First-principles data

Compound, Symmetry, System, measured, Functional, Remark, Result
Ba2LaTaO6, C2/m, -, -, SevenNet-l3i5+D3(BJ) (machine-learned potential), -, cell volume per atom 16 Å3/atom
orthorhombic Ni1 Pd1, #74, -, -, EAM (force field), -, Hill-averaged shear modulus G_H 49.37 GPa; polycrystalline Young's modulus (Hill) 133.9 GPa; maximum phonon frequency at Γ (simulation cell) 261.4 cm-1; energy difference ΔE with respect to the R-3m ordered configuration -7.104 meV/atom; ν_H 0.356; polycrystalline P-wave velocity 4.610 km/s
orthorhombic C2 Ge2 Si3 Sn1, #38, at 1.5 GPa, -, PBEsol, -, electronic DOS in a window of about ±0.2 eV centered on the Fermi energy 0.214 states/eV per atom
ScBiMn2O6, R3, -, -, PBE+U, -, magnetic moment 0.8 Bohr magnetons per atom
Sb2 Se2 Te1, -, "2D sheet, +4.5% biaxial strain in its plane", -, rev-vdW-DF2, doubtful, electron affinity (EA) 4.2 eV
orthorhombic Ag1 Cu1 S1, #63, -, -, PBE, -, longest Ag bond length in the first coordination shell 2.440 Å
Mo2PtAg, Pmm2, -, -, EAM (force field), -, cell volume per atom 17 Å3/atom
rutile TiO2, P42/mnm, -1% biaxial strain in the (001) plane, "unstrained TiO2 (rutile, P42/mnm): band gap = 3.0 eV (direct)", GW (G0W0 from PBE), -, theoretical E_gap 3.1 eV
rhombohedral In2 O6 Pb1 Zr1, #155, -, -, mBJ, -, CBM effective mass 1.21 m0
trigonal As2 Ga1 In2 Sb1, #164, -0.8% biaxial strain in the (0001) plane, -, MACE-MPA-0 (machine-learned potential), -, cell volume per atom 24 Å3/atom
monoclinic Ge3 N8 Zr3, #5, -, -, PBEsol, -, harmonic mean of the directional hole effective masses 0.927 m0
Li3Fe3TeO8, R-3m, +1.6% uniaxial strain along [0001], -, PBEsol, -, cell length a 6.031 Å; length of lattice vector c 14.90 Å; crystallographic density D_x 4.713 g/cm³; ⟨d_NN⟩ 2.032 Å; shortest Li–neighbor distance in the first coordination shell 2.167 Å; longest Li bond length in the first coordination shell 2.226 Å
hexagonal Cl2 P2 Sb1 Ta1, #187, on the lattice of SbTaAs2Cl2, -, PBE+D3(BJ), -, "⟨d_NN⟩ 2.686 Å; ⟨d_NN⟩ (P site, 3-fold coordination) 2.520 Å"
orthorhombic Cd1 O4 Sn1 Zn1, #51, +1.6% biaxial strain in the (001) plane, -, vdW-DF-cx, -, theoretical E_gap 0.4 eV
Pd3P2S8, P-3m1, +3% uniaxial strain along [1-100], -, GLLB-SC, -, CBM effective mass 1.17 m0
trigonal C6 Pb1 Si5, #157, -, -, PBE, -, static k value 13